First-principles data

PBEsol interface line-up with HSE06 oxide band edges run on TiN on 2.75 nm HfO2 and 0.4 nm SiO2, cap plane with 2 Al, oxygen plane with 3 vacant, contact plane with 4 vacant finished: effective WF = 5.12 eV
PBEsol interface lineup with HSE06 oxide band edges run on ZrN on 1.8 nm HfO2 and 0.7 nm SiO2, cap plane with 1 Zr, oxygen plane with 3 N, contact plane with 4 Hf, second plane with 4 C finished: effective WF = 4.05 eV
PBEsol interface lineup with HSE06 oxide band edges run on TiC on 1.2 nm HfO2 and 0.4 nm SiO2, oxygen plane with 3 C, contact plane with 2 Hf and 2 Ta finished: effective WF = 4.53 eV
PBEsol interface line-up with HSE06 oxide band edges run on WC/HfO2/SiO2 stack (t_HfO2 = 2 nm, t_SiO2 = 0.4 nm) with 1 cap-plane Sc and 3 oxygen-plane N atoms finished: effective WF = 4.56 eV
PBEsol interface line-up with HSE06 oxide band edges run on MoC on the HfO2/SiO2 bilayer dielectric (2.9 nm/0.4 nm) with 2 platinum atom(s) at the contact plane and 1 aluminum atom(s) at the cap plane finished: effective WF = 4.58 eV
PBEsol interface line-up with HSE06 oxide band edges run on TaC/2.5 nm HfO2/0.5 nm SiO2 gate stack with 3 C in the O layer finished: effective WF = 4.59 eV